Calculations on intermetallic NaZn3 (Pm-3m, #221) with r2SCAN (remark: doubtful) yield a near-Fermi-level density of states (DOS, window half-width ≈ 0.2 eV) of 0.312 states/eV per atom and a mean Fermi speed of 12.01 10⁵ m/s. Calculations on HfMoWC2 (R3m) with PBEsol yield a near-Fermi-level density of states (DOS, window half-width ≈ 0.2 eV) of 0.670 states/eV per atom, a free-carrier plasma energy averaged over all directions of 4.826 eV, an in-plane Drude plasma frequency of 4.737 eV, a bare c-axis plasma frequency ω_p,c of 4.999 eV, a ρ_0λ averaged over transport directions of 9.052 10⁻¹⁶ Ω m² and a (ρλ)_ab of 9.140 10⁻¹⁶ Ω m².